DFT results

1. AlN, Mo_Al, charge +1, spin 1, about C3v symmetry, nucleus: Al with 4 N at 1.86 to 1.92 Å, 3.0 Å from the atom with the most spin, mean of 3 alike: DD-PBE0 on HSE06 geometries (remark: the isotropic part lacks core polarization) ²⁷Al isotropic hyperfine coupling constant 15.4 MHz, axial part b of the aluminum-27 hyperfine interaction (A∥ = A_iso + 2b) 1.04 MHz
2. θ-Al2O3 [C2/m, No. 12], Ga_Al–H_i center, charge 0, spin 1/2, on the Al site with 4 O at a mean 1.77 Å, about C1 symmetry, nucleus: Al with 6 O at 1.82 to 2.02 Å, 4.32 Å from the atom with the most spin: DD-PBE0 on HSE06 geometries (remark: this charge is never the stable one; the isotropic part lacks core polarization) ²⁷Al isotropic hyperfine coupling constant 16.9 MHz, axial part b of the aluminum-27 hyperfine interaction (A∥ = A_iso + 2b) 1.41 MHz